Computed values

We ran r²SCAN on BaSr3Te2Se2(112) (space group P4/nmm) and found that its surface formation energy is 0.42 J m-2.
When TlBa4InTa2O12(001) (space group I4_1/a) is calculated with r²SCAN, the surface formation energy is 1.11 J m-2.
When the (0001) surface of LaInTe2 (space group R-3m) is calculated with r2SCAN+rVV10 (remark: may be polar), the surface formation energy is 0.57 J m-2.
When Sr5O2(AsO4)2(011) (space group P2_1) is calculated with r²SCAN (remark: may be polar), the surface formation energy is 0.80 J m-2.
We ran r²SCAN on RaSc2Os(0001) (space group R-3m) and found that its surface formation energy is 0.42 J m-2.
When Sr2BeO3(100) (space group Cmce) is calculated with r2SCAN+rVV10, the surface formation energy is 1.12 J m-2.
When Rb2CdO2(021) (space group Pbcn) is calculated with r2SCAN+rVV10, the surface formation energy is 0.53 J m-2.
We ran r2SCAN+rVV10 on La3NTe3(010) (space group C2/m) and found that its surface formation energy is 0.68 J m-2.
When Li3ScAl2C3(501) (space group Imm2) is calculated with r²SCAN (remark: may be polar), the surface formation energy is 1.53 J m-2.
When the (01-1) surface of CuGaCOCl4 (space group P-1) is calculated with r2SCAN+rVV10 (remark: perhaps lowered by a distortion), the surface formation energy is 0.12 J m-2.
When the (010) surface of CdSiP2 (space group Pca21) is calculated with r2SCAN+rVV10, the surface formation energy is 0.85 J m-2.
When CuP(502) (space group Pbca) is calculated with r²SCAN, the surface formation energy is 0.84 J m-2.
When the (010) surface of Ta2NiOs2Rh (space group Pmma) (no spin) is calculated with PBEsol, the surface formation energy is 2.86 J m-2.
We ran r²SCAN on Pd2RhTe3(103) (space group Pnma) and found that its surface formation energy is 0.48 J m-2.
When AcCo2Si2(100) (space group P4/nmm) is calculated with r²SCAN, the surface formation energy is 1.31 J m-2.
When Y2ThSiON4(113) (space group Fmm2) is calculated with r²SCAN (remark: may be polar), the surface formation energy is 1.73 J m-2.
When Ge2Si5H2(001) (space group Pm) is calculated with r2SCAN+D4, the surface formation energy is 0.02 J m-2.
When the (311) surface of WFeAl2Si2 (space group F222) (no spin) is calculated with r²SCAN (remark: may be polar), the surface formation energy is 2.08 J m-2.
When V4Au2C3(0001) (space group P-6m2) is calculated with r²SCAN, the surface formation energy is 0.88 J m-2.
When the (01-1) surface of Mg11GaSe8S4 (space group P1) is calculated with r²SCAN (remark: may be polar), the surface formation energy is 0.66 J m-2.
When Pt3B(0001) (space group P6_322) is calculated with r²SCAN, the surface formation energy is 1.47 J m-2.
When Bi2TiO5(001) (space group P2_1) is calculated with r²SCAN (remark: perhaps lowered by a distortion), the surface formation energy is 0.49 J m-2.
We ran r2SCAN+rVV10 on Bi2Ti5O13(20-3) (space group P-1) and found that its surface formation energy is 1.12 J m-2.
When scheelite-type BaWO4(114) is calculated with r²SCAN, the surface formation energy is 0.55 J m-2.
When AgInSn2Se2S4(112) (space group I4_1/amd) is calculated with r²SCAN, the surface formation energy is 0.43 J m-2.
We ran r2SCAN+U on Ba2NdFeO6(331) (space group Fm-3m) and found that its surface formation energy is 0.98 J m-2.
When the (0001) surface of SrBe2WN4 (space group P31c) is calculated with r²SCAN, the surface formation energy is 0.61 J m-2.
When Al3VO6(001) (space group R-3) is calculated with r2SCAN+U, the surface formation energy is 1.64 J m-2.
We ran r²SCAN on the (111) surface of BeAl2C2 (space group P-4m2) and found that its surface formation energy is 2.00 J m-2.
When CoPd7(001) (space group I4/mmm) is calculated with RPBE, the surface formation energy is 1.23 J m-2.
We ran r2SCAN+rVV10 on anti-Ruddlesden-Popper Sr4P2O(101) and found that its surface formation energy is 0.76 J m-2.
When the (10-17) surface of KGdO2 (space group R-3m) is calculated with r2SCAN+rVV10, the surface formation energy is 0.86 J m-2.